At the r2SCAN+rVV10 level, a gain peak (mostly the rock of CH3 bonded to N) in the infrared difference spectrum (after less before, reacting groups only, field normal to the surface, 20 cm-1 line width) of the step O-H* + HfCp(NMe2)3 → O-Hf(NMe2)3* + CpH on α-cristobalite SiO2(101) surface with 4.9 single silanol groups per nm² (1.6 nm² cell) (remark: such values missed their lab check in r2SCAN+rVV10; the product may have lower forms) shows a harmonic wavenumber of 1279 cm-1.